Within r²SCANh, CuCd2AuS4 (space group Cmmm) is found to have a formation energy of -0.42 eV per atom.
Within r²SCAN, AlCrO2 (11-20) (space group R-3m) is found to have a surface energy of 1.58 J/m².
Within r²SCAN, Mg4TiN4 (space group P-1) is found to have a density of 3.13 g/cm³, an energy above competing phases of 34 meV/atom and a cohesive energy of 4.58 eV/atom.
Within r²SCAN, Nb2HgZn2Al2Si2 (space group Cmcm) is found to have a density of 7.13 g/cm³, an energy above competing phases of 91 meV/atom, a cohesive energy of 3.91 eV/atom and a states at Fermi level of 0.27 per eV per atom.
Within r²SCAN, Mn2Nb5O4 (space group I4/mmm) is found to have a density of 7.85 g/cm³, an energy above competing phases of 58 meV/atom, a cohesive energy of 6.11 eV/atom and a states at Fermi level of 0.37 per eV per atom.
Within r²SCAN+rVV10, BiCrBPTe6 (space group R-3) is found to have a volume of 29.4 Å³ per atom.
Within r²SCAN, MgZnBeO3 (space group Cmc21) is found to have a formation energy of -2.47 eV per atom.
Ca2Y2O5 (space group P-3) was studied in r²SCAN, where its formation energy equals -3.50 eV per atom.
As measured, SiO2 (amorphous) has a mean surface energy of 0.26 J/m² (296 K, total surface energy (enthalpy), heat of solution). SiO2 (010) (space group Cmc21) was studied in r²SCAN+rVV10, where its surface energy equals 1.59 J/m².
Within r²SCAN+rVV10, BiPtO4 (space group C2) is found to have a formation energy of -0.93 eV per atom.
Within r²SCAN+U, Re2TcO6 (space group P-31m) is found to have a bulk modulus of 280 GPa.
Experimentally, Fe2O3 (R-3c) has a formation enthalpy of -824.2 kJ/mol. Within r²SCAN+U, Fe2O3 (space group P63/mmc) is found to have a formation energy of -1.60 eV per atom.
Within r²SCAN, In2SiO3 (space group P1) is found to have a volume of 16.2 Å³ per atom.
ZnScInSe4 (space group I4/mcm) was studied in r²SCAN+rVV10, where its net magnetic moment equals 0.00 μB per atom.
LiTi9Co2C9 (space group P4/mmm) was studied in r²SCAN, where its density equals 5.02 g/cm³, its energy above competing phases equals 78 meV/atom, its cohesive energy equals 6.56 eV/atom and its states at Fermi level equals 0.17 per eV per atom.
Within r²SCAN+U, InV3O8 (space group C2/c) is found to have a largest atomic moment of 1.50 μB, a magnetisation of 0.15 T and a lead of parallel spins over the best other order of 1 meV per magnetic atom.